Simulation summary

compound	symmetry	system	method	remark	result
NaCl	-	neutral point defect V_Cl, periodic cell with 32 atoms	r2SCAN	-	average nearest-neighbor outward relaxation at the defect site -0.007 angstrom; maximum host-atom displacement Δr_max 0.007 angstrom
Y2PdGe	P21/m	(110) surface, 10.0 Å film	r2SCAN	-	calculated band-gap energy 0.0 eV
CaTiF5	C2/c	-	r2SCAN	-	maximum site-projected spin moment 0.756 μ_B
Au2MnMg	-	(110) thin film, t ≈ 9 Å, outermost Mg atoms replaced with Al	HSE06	-	electron work function 4.5 eV
In8Ga4Sb9P3	Fmm2	-	HISS+SOC	-	electron effective mass m* 0.04 m0
ordered Mg0.75Cd0.25S	P-43m	point defect Te_S, substituted fraction x = 1/16	HSE06	-	substitution energy 1.2 eV
KAgReBr3Cl3	P1	-	PBEsol	-	magnetization M 0.3 μB per atom
AuLaS2	Pc	point defect As_S (next to 2 Au), substituted fraction x = 1/16	PBEsol	doubtful: this method may have relaxed the cell to another structure than the given one	substitution energy 1.7 eV